| Crystal | Space group | Method | Na–neighbour distance averaged over the 2 closest atoms [Å] | Cu–neighbour distance averaged over the 2 closest atoms [Å] |
|---|---|---|---|---|
| NaCuP6O16 | C2/m, #12 | HSE06 | 2.142 | 1.895 |